{"formula": "FeV(PO4)2", "sg": "P1", "xc": "HSE06", "maximum absolute local magnetic moment on Fe (atomic-sphere integration) [μB]": 4.04, "maximum absolute local magnetic moment on V (atomic-sphere integration) [μB]": 1.51}